Computed values

Compound & System & Theory & Remark & E_CBM - E(-1/+1) [eV] & E(-1/+1) - E_VBM [eV] \\
\hline
substitutional N at the O site in low-density amorphous InGaZnO4 (ρ = 4.75 g/cm³) & where the host O atom was bonded to Ga at 1.84 and 2.02 Å, to In at 2.25 Å and to Zn at 2.35 Å & DD-PBE0 & a learned potential made the glass; not checked against measurements, and a related check on crystals missed; one site in one model & 1.52 & 2.58 \\